Computed values

- 2H-WS2 in P63/mmc, Ga substituting for W, under +4.5% of biaxial strain in the (0001) plane, 1 in 8: HSE06 theoretical energy gap between occupied and unoccupied states 0.000 eV